AuLi₃ (Fm3̄m)
functional: r²SCAN
reflectivity at 450 nm: 87 %
reflectivity at 550 nm: 89 %
reflectivity at 633 nm: 90 %
reflectivity at 650 nm: 90 %

Ag₃Ca₂Sr (P4/mmm)
functional: r²SCAN
reflectivity at 450 nm: 53 %
reflectivity at 550 nm: 59 %
reflectivity at 633 nm: 51 %
reflectivity at 650 nm: 50 %